Simulation summary

Fr4Na4Te3Se in I4mm, +2% uniaxial strain along [110] by HSE06 (remark: without LO-TO splitting) → highest optical phonon frequency at Γ 179 cm^-1